Simulation summary

Crystal & Symmetry & Theory & Density of states at the Fermi level with spin-orbit coupling [per eV per atom] \\
\hline
InRhSbO6 & P-31c & DFT-r2SCAN & 0.33 \\
Ta4GaAl & P4/mcc & DFT-r2SCAN & 0.58 \\
CuAuSi & F-43m & DFT-r2SCAN & 0.35 \\
CsCl-type LaTl & Pm-3m & DFT-r2SCAN & 0.78 \\